First-principles data

Formula & Functional & Remark & Result \\
\hline
one Ru atom adsorbed on the Cu(100) slab with an applied equibiaxial tensile strain of 3% & RPBE & not checked against measurements; the adatom is metastable, as it's lower once it enters or rearranges the surface & E$_a$ for hopping along the fast-diffusion direction 0.837 eV; energy barrier for the exchange mechanism with a surface atom 0.364 eV \\
a single Cu adatom on graphene under 3% of biaxial tension & r²SCAN+rVV10 & this method missed its lab check on barriers & E$_a$ for hopping along the fast-diffusion direction 0.011 eV \\
isolated Cu adatom on Ta(110) whose top layer contains Si at a fraction of 1/4 & r²SCAN+rVV10 & not checked against measurements; the added element's arrangement is assumed & E$_a$ for hopping along the fast-diffusion direction 0.693 eV; energy barrier for the exchange mechanism with a surface atom 0.729 eV \\
a single Co adatom on one layer of pseudomorphic Mo on Ru(0001) & r²SCAN+rVV10 & not checked against measurements; functionals disagree on its spin; the added element's arrangement is assumed & E$_a$ for hopping along the fast-diffusion direction 0.136 eV \\
a single Pt adatom on monolayer MoS2 & HSE06//r²SCAN+rVV10 & the same calculation in r2SCAN+rVV10 missed its lab check on barriers & E$_a$ for hopping along the fast-diffusion direction 0.633 eV \\
isolated Ru adatom on Mo(110) whose top layer contains Cr at a fraction of 1/4 & DFT-PBEsol & not checked against measurements; the added element's arrangement is assumed & E$_a$ for hopping along the fast-diffusion direction 1.118 eV; energy barrier for the exchange mechanism with a surface atom 1.650 eV \\
Au_1 on monolayer WSe$_2$ & DFT-PBEsol & the same calculation in r2SCAN+rVV10 missed its lab check on barriers & E$_a$ for hopping along the fast-diffusion direction 0.102 eV \\
Mn adatom on Ir(111) & DFT-PBEsol & the same calculation in r2SCAN+rVV10 missed its lab check on barriers & E$_a$ for hopping along the fast-diffusion direction 0.213 eV \\
isolated Cu adatom on Co(0001) whose top layer contains Si at a fraction of 1/4 & r²SCAN+rVV10 & not checked against measurements; the added element's arrangement is assumed & E$_a$ for hopping along the fast-diffusion direction 0.144 eV \\
a single Ti adatom on bare AlN(10-10) & DFT-PBEsol & the same calculation in r2SCAN+rVV10 missed its lab check on barriers; the adatom is metastable, as it's lower once it enters or rearranges the surface; assumes that the spin changes freely along the path & E$_a$ for hopping along the fast-diffusion direction 0.969 eV; hopping barrier in the direction with the second-lowest diffusion barrier 2.856 eV \\
one Sb atom adsorbed on the Ta-terminated side of a clean θ-TaN(0001) slab & r²SCAN+rVV10 & this method missed its lab check on barriers; the slab's magnetism may be an artefact & E$_a$ for hopping along the fast-diffusion direction 0.470 eV \\
Pt adatom on W(110) & r²SCAN+rVV10 & this method missed its lab check on barriers & E$_a$ for hopping along the fast-diffusion direction 0.647 eV \\
adsorbed Ni monomer on Si(100)-(2×1) with one H at each end of every surface dimer & DFT-PBEsol & the same calculation in r2SCAN+rVV10 missed its lab check on barriers; the adatom is metastable, as it's lower once it enters or rearranges the surface; it lies within the top layers, so is no ordinary adatom & E$_a$ for hopping along the fast-diffusion direction 1.435 eV; hopping barrier in the direction with the second-lowest diffusion barrier 1.843 eV \\
a single Cu adatom on monolayer 1T-HfS2 & HSE06//r²SCAN+rVV10 & the same calculation in r2SCAN+rVV10 missed its lab check on barriers; the program warned about an electronic state; may depend on the cell and k-mesh & E$_a$ for hopping along the fast-diffusion direction 0.380 eV \\